Simulation summary

Q: What does transition-state theory on optB88-vdW//r2SCAN+rVV10 give for the reaction OH* + aniline → NHPh* + H2O on Cu<sub>2</sub>O(100) with a bridging OH density of 5.6 nm⁻², as a model of the native oxide on Cu (1.43 nm² periodic slab, gas held at 10 Pa) (remark: r2SCAN+rVV10 missed its lab check on sticking probabilities)?
A: The log10 of the site-normalised net rate (s⁻¹) at 150 °C, parallel reactions not considered is 2.0, the log10 of the site-normalised net rate (s⁻¹) at 250 °C, parallel reactions not considered is 1.4, the log10 of the site-normalised net rate (s⁻¹) at 350 °C, parallel reactions not considered is 1.0 and the log10 of the site-normalised net rate (s⁻¹) at 450 °C, parallel reactions not considered is 0.8.

Q: What does ωB97M-V//ωB97X-D3(BJ) give for the gas-phase dissociative ionization e⁻ + AsHPh → AsPh + H⁺ + 2 e⁻ (remark: not checked against measurements)?
A: The minimum energy thermochemically required for the reaction at 0 K is 16.35 eV.